Simulation summary

At the r2SCAN level, fcc Cu symmetric tilt Σ5 (310)/[001] GB with Nb solute (solute swapped for a Cu atom 2.7 Å from the plane of the boundary, one per 0.81 nm² of boundary area) (remark: this method missed its lab check) shows an energy change on moving the solute from a substitutional site in bulk Cu to the segregation site of -0.29 eV.